DFT results

formula & space group & system & method & remark & result & lab value \\
\hline
NaLaRuTaO6 & F-43m & - & DFT (PBEsol) & doubtful & average DOS within approximately ±0.2 eV of the Fermi level 0.394 states/eV per atom; degree of spin polarisation around E_F -25.29 %; maximum spin magnetic moment on a single atom 0.443 μ_B & - \\
MoPtTe4 & No. 164 & - & optB88-vdW & doubtful & average DOS within approximately ±0.2 eV of the Fermi level 0.568 states/eV per atom & - \\
Ni3Ru2Si8Ta2 & No. 160 & under biaxial strain of +1.5% in the (0001) plane & DFT (LDA) & - & average DOS within approximately ±0.4 eV of the Fermi level 0.490 states/eV per atom & - \\
FeGaO3 & No. 155 & - & optB88-vdW & not the ground state & maximum spin magnetic moment on a single atom 4.066 μ_B & FeGaO3 (Pc2_1n, Pna21): ordered moment = 3.9 μB (for Fe, Fe1 site) \\
Au3CuSn4 & No. 12 & +2% biaxial strain in (001), no Poisson relaxation & DFT (r2SCAN) & - & average DOS within approximately ±0.2 eV of the Fermi level 0.331 states/eV per atom; total energy per atom referenced to zero strain 9.317 meV atom⁻¹; mean biaxial stress (tension positive) 3.419 GPa & - \\
BiBrO & No. 62 & under biaxial strain of +1.5% in the (001) plane & HSEsol & - & calculated lowest direct band-gap energy E_dir 3.779 eV & unstrained BiBrO (P4/nmm): smallest direct gap = 3.0 eV (293 K, optical absorption) \\
Cu2O4SnZn & No. 164 & - & DFT (LDA) & - & mean atomic volume 12.6 A^3/atom & - \\
Hf2O9SnSr3 & No. 123 & - & HSE06@PBE & - & calculated lowest direct band-gap energy E_dir 5.078 eV & - \\
CNbSiSn & No. 156 & - & DFT (PBE) & - & mean atomic volume 17.1 A^3/atom & - \\
As2Ga5P3 & No. 160 & in the unit cell of Al5P3As2 & DFT (PBE) & - & mean distance to the closest neighbouring atom 2.401 Å; average nearest-neighbor distance at the 4-coordinate Ga site 2.423 Å & - \\
HfRhGe & P-62m & +1% uniaxial strain along [0001] & MACE-MPA-0 (machine-learned potential) & - & total energy per atom referenced to zero strain 0.696 meV atom⁻¹; uniaxial stress σ (positive in tension) 1.357 GPa & - \\
K2NbO6Ta & No. 123 & uniaxial [001] strain of -2.4% & hybrid DFT (HSE06) & - & calculated lowest direct band-gap energy E_dir 3.313 eV & - \\